Formula & System & Method & Remark & ΔE$_{r}$ for forming the separated products [eV] & Desorption energy of the volatile product [eV] & ΔE$_{des}$ of the volatile product from its most stable adsorbed configuration located [eV] \\
\hline
Ru(0001) with a terrace Cl coverage of 4.0 nm⁻² & etch step *RuOCl2 + *Cl → RuOCl3(g) (the Ru is an adatom, and takes Cl from the terrace), 1.01 nm² slab cell & rev-vdW-DF2//r2SCAN+rVV10 & not checked against measurements; the open-shell product is less sure & 5.52 & 5.10 & 5.55 \\